Computed values

r²SCAN+rVV10 run on low-cristobalite SiO₂(101) with 4.9 NH₂ per square nanometre, etch step (*O)3Si(NH2) + HCl(g) → (*O)2SiCl(NH2) + *OH (HCl breaking the Si-O back bond), 1.63 nm² supercell (remark: the surface is metastable, as it has a lower form) finished: Si-Cl distance at the transition state (a bond that the reaction forms) = 2.25 Å, O-H distance at the transition state (a bond that the reaction forms) = 0.97 Å, chlorine–hydrogen separation in the transition state for the bond that breaks = 2.41 Å, silicon–oxygen separation in the transition state for the bond that breaks = 1.99 Å